Calculated properties

TiRb2ClBr5 (I4mm, No. 107), cell parameters taken from Rb2ZrClBr5 by PBEsol → strong-absorption onset (α = 10 μm⁻¹) 1.877 eV, reflectance at 589 nm 25.60 %, index of refraction n for 589 nm light 2.485, extinction coefficient at 589 nm 1.102, index of refraction n for 193 nm light 1.780, extinction coefficient at 193 nm 0.426
double perovskite TaAlSr2O6 (Fm-3m, No. 225), ε_[110] = -2%, uniaxial by HSE06 → strong-absorption onset (α = 10 μm⁻¹) 5.528 eV, reflectance at 589 nm 11.63 %, index of refraction n for 589 nm light 2.035, extinction coefficient at 589 nm 0.000, index of refraction n for 193 nm light 2.508, extinction coefficient at 193 nm 1.567